Computed values

La3ScGe3 [P-6m2], at 1.5 GPa
functional: DFT (PBE)
remark: doubtful
density of electronic states g(E) within roughly 0.2 eV on either side of the Fermi level: 0.339 states/eV per atom

RuIr [P-6m2], -2.4% biaxial strain in the (0001) plane
functional: TPSS
density of electronic states g(E) within roughly 0.2 eV on either side of the Fermi level: 0.977 states/eV per atom
average Fermi velocity: 5.331 10⁵ m/s

Fe3PdN [Pm-3m, #221]
functional: revPBE
density of electronic states g(E) within roughly 0.2 eV on either side of the Fermi level: 0.789 states/eV per atom
degree of spin polarisation around EF: -73.74 %
maximum atom-resolved spin moment: 2.692 μ_B

TiTaO4 [Cmmm], at 5 GPa
functional: LDA+U
density of electronic states g(E) within roughly 0.2 eV on either side of the Fermi level: 0.457 states/eV per atom
degree of spin polarisation around EF: 50.46 %
maximum atom-resolved spin moment: 0.390 μ_B

Mn3Co3Ni2N2 [P4mm]
functional: optB88-vdW
density of electronic states g(E) within roughly 0.2 eV on either side of the Fermi level: 1.180 states/eV per atom
degree of spin polarisation around EF: -29.47 %
maximum atom-resolved spin moment: 2.491 μ_B

RbMnTe2 [I-4m2, #119], +3% biaxial strain in the (100) plane
functional: DFT (PBEsol)
density of electronic states g(E) within roughly 0.2 eV on either side of the Fermi level: 0.427 states/eV per atom
average Fermi velocity: 3.610 10⁵ m/s
degree of spin polarisation around EF: 99.68 %
maximum atom-resolved spin moment: 4.024 μ_B

alpha-thallium
functional: DFT-LDA
density of electronic states g(E) within roughly 0.2 eV on either side of the Fermi level: 0.393 states/eV per atom
polarization-averaged intraband plasma energy: 7.969 eV
unscreened plasma energy in the basal plane: 7.454 eV
ωp ∥ c: 8.910 eV
ρ0λ averaged over transport directions: 10.66 10⁻¹⁶ Ω m²
ρ0λ within the basal plane: 12.20 10⁻¹⁶ Ω m²

Li6NiPb2 [P-62m, #189]
functional: DFT (PBE)
remark: doubtful
density of electronic states g(E) within roughly 0.2 eV on either side of the Fermi level: 0.262 states/eV per atom

Hf3W3Zn4 [Amm2]
functional: DFT (PBE)
density of electronic states g(E) within roughly 0.2 eV on either side of the Fermi level: 0.926 states/eV per atom

Si3C2Ge [I-4m2]
functional: vdW-DF-cx
density of electronic states g(E) within roughly 0.2 eV on either side of the Fermi level: 0.194 states/eV per atom

ordered ReS0.5Se0.5Te [P3m1, #156]
functional: DFT-LDA
density of electronic states g(E) within roughly 0.2 eV on either side of the Fermi level: 0.837 states/eV per atom

HfNbN2 [P-6m2, #187]
functional: DFT (PBEsol)
density of electronic states g(E) within roughly 0.2 eV on either side of the Fermi level: 0.421 states/eV per atom
average Fermi velocity: 3.489 10⁵ m/s